Compound & Case & Theory & Bader charge on a single Zr atom at 3.8 Å from the defect centre [e] \\
\hline
monoclinic ZrO$_{2}$ & Zr-site Ge (GeZr), charge 0 & r2SCAN meta-GGA & 2.67 \\